Calculated properties

Formula; Symmetry; System; Theory; Remark; Result
Au4ZrSc5; No. 123; (101) slab, thickness t = 9.8 Å; hybrid DFT (HSE06); -; calculated band gap 0.0 eV
Ni2Co5; -; (001) film, t_film ≈ 11 Å, surface ∥ parent {210}_cubic, outermost Co → Cu; DFT-PBEsol; -; work function 4.6 eV
TaSi2; P3212; Cu substituting for Ta, 1 in 9; r²SCAN+rVV10; -; density of states within about 0.4 eV of the Fermi level 0.270 states/eV per atom
CrSeI; No. 59; sheet, 2L; rVV10; -; ionization energy 5.4 eV
Au4Pd2Ca; No. 139; Zn-on-Au substitution, substitution level 1/16; PET-MAD-S 1.6 (machine-learned potential); -; substitution energy -0.5 eV
Al4CuRh5; No. 123; (110) slab, thickness t = 8.4 Å; SevenNet-l3i5 (machine-learned potential); -; surface energy 1.7 J/m2
SnHf3O8; No. 3; Bi-on-Hf substitution (site 1 of 3), substitution level 1/6; SevenNet-l3i5 (machine-learned potential); -; substitution energy 8.0 eV
CrW3CN3; No. 156; neutral H in an interstitial position, 32-atom simulation cell, with respect to the elemental phases; PET-OMat-S (machine-learned potential); -; formation energy 1.0 eV
pyrite-type GeN2; -; Re-on-Ge substitution, substitution level 1/8; DD-PBE0; -; "calculated gap between filled and empty levels 1.129 eV; net spin moment of the cell 3 μB; largest spin moment on one atom 1.685 μB"
Y8InSn5; I-4; neutral Y interstitial, 28-atom cell; DFT-PBEsol; doubtful: the average over energy may be far from the value at the Fermi level itself, and can even change the other way; density of states within about 0.4 eV of the Fermi level 0.658 states/eV per atom
Sn4Pt3La2Mg; No. 115; neutral La-site vacancy, 30-atom simulation cell, with respect to the elemental phases; BEEF-vdW; doubtful: it includes the strain energy of another functional's geometry; formation energy 3.9 eV
Sn2Pt9Sb; No. 123; neutral N in an interstitial position, 24-atom supercell; DFT (r2SCAN); -; density of states within about 0.4 eV of the Fermi level 0.406 states/eV per atom